First-principles data

When monoclinic Be3Cd3SSe5 (Cm, #8) is calculated with DFT (PBEsol), the computed VBM–CBM gap is 1.50 eV.

We ran HSE06 hybrid DFT on monoclinic Cd4S3Se (Pm, #6) (+3% shear strain between [100] and [001]) and found that its average electron effective mass is 0.15 m_e.

When trigonal Ta2NbSiC4 (P3m1, #156) is calculated with DFT (PBEsol), the bulk modulus B_0 is 213 GPa.

We ran r2SCAN meta-GGA on hexagonal AlTi2N (P6_3/mmc, #194) (-0.8% uniaxial strain along [0001]) and found that its a-axis length is 2.986 Å, its lattice parameter c is 13.50 Å, its calculated density is 4.353 g/cc, its average distance from each atom to its closest neighbor is 2.261 Å, its minimum first-shell coordination distance d_min of Ti is 2.080 Å and its distance from titanium to the furthest atom in its first coordination sphere is 2.080 Å. Experiment gives unstrained AlTi2N (MAX phase, P63/mmc) a = 2.98, c = 13.61 Å. Experiment gives unstrained AlTi2N (P63/mmc) a density of 4.3 g/cm³.